HSE run on interfacial O-vacancy–NH complex at the Al2O3/Si(001) heterojunction, 0.2 Å into the amorphous Al2O3 from interface 1, the upper (001) face of Si against Al2O3 (remark: one site in one model; the passivant doesn't stay bonded at the defect; its rebonding leaves an atom further out short of a bond; this method missed its lab check) finished: isotropic part of the 29Si hyperfine tensor at the atom with the largest spin, charge state -1 = -378.8 MHz
HSE run on near-interface V_Si in a SiO2/Si0.75Ge0.25(001) stack (Si0.75Ge0.25 strained to Si), 7.8 Å into the Si0.75Ge0.25 from interface 1, at a site bonded to 1 Ge + 3 Si (remark: one site in one model; this method missed its lab check) finished: isotropic part of the 29Si hyperfine tensor at the atom with the largest spin, charge state +1 = -107.3 MHz
HSE run on (V_O + F) complex near the interface of a HfO2/SiO2 stack on a Si(001) substrate (model 2), 0.0 Å into the Si from interface 1, the upper (001) face of Si against SiO2 (remark: one site in one model; this method missed its lab check) finished: isotropic part of the 29Si hyperfine tensor at the atom with the largest spin, charge state 0 = -315.0 MHz
HSE run on a C vacancy near the interface of Al2O3 on 4H-SiC(0001), 1.4 Å into the 4H-SiC from interface 1, the Si face, (0001), of 4H-SiC against Al2O3, at a site bonded to 4 Si (remark: one site in one model; the defect moves or rebonds away from this site; this method missed its lab check) finished: isotropic part of the 29Si hyperfine tensor at the atom with the largest spin, charge state +3 = -598.9 MHz